Experiment gives unstrained La2O3 (hexagonal, P-3m1) a static permittivity of 30. r²SCAN predicts that hexagonal La₂O₃ (+0.75% [11̄00] uniaxial strain) has a low-frequency dielectric constant of 26.3.
GGA-PBEsol gives tetragonal strontium zinc silicide SrZnSi₃ (No. 107) a bulk elastic modulus of 73 GPa.
HSE12s predicts that tetragonal LaSc₂Cu intermetallic (No. 99) has a DOS within ~0.2 eV of EF of 1.358 states/eV per atom and a mean magnitude of the group velocity on the Fermi surface of 1.751 10⁵ m/s.
r²SCAN gives tetragonal Ti₅GaAl₄ intermetallic (No. 123) a density ρ of 4.344 g cm⁻³, an average nearest-neighbor distance of 2.803 Å, an a of 2.806 Å, a unit-cell parameter c of 20.25 Å and a mean bond length between the Ga site and its 12 nearest neighbours of 2.798 Å.
HSE06 predicts that tetragonal yttrium scandium gallium nitride YScGa₂N₄ (No. 99) (remark: without LO-TO splitting) has a maximum zone-center phonon frequency (no LO-TO splitting) of 809 cm-1.
r²SCAN gives RbAu (P-6m2) (on the lattice of CsAu) a calculated smallest direct gap of 2.527 eV.
r2SCAN+D3(BJ)-ATM gives monoclinic calcium niobium nitride Ca₂NbN₃ (No. 15) a low-frequency dielectric constant of 170.7.
HSE06 gives Ca3BN3 (P4/mmm) a calculated electronic band gap of 1.39 eV.
r²SCAN gives monoclinic InGa₂BP₄ (No. 6) (in the InGa₂BAs₄ lattice) a calculated electronic band gap of 0.51 eV.
r²SCAN predicts that powellite (CaMoO₄) (ε_biax = +1% in the (110) plane, all other strains zero) has a lowest ω_opt(Γ) (< 0 if imaginary) of 112.5 cm-1.
rVV10 predicts that tetragonal PTe (No. 139) has a cell volume per atom of 26.8 Å³/atom.
PET-OMAD-S (machine-learned potential) predicts that cubic TaWCr₂ intermetallic (No. 225) has a VRH shear modulus G of 91.64 GPa, an E_VRH of 244.4 GPa, a single-crystal elastic constant C11 of 425.1 GPa, a single-crystal elastic constant C12 of 154.2 GPa, a single-crystal elastic constant C44 of 70.22 GPa and an isotropic Poisson ratio (VRH) of 0.333.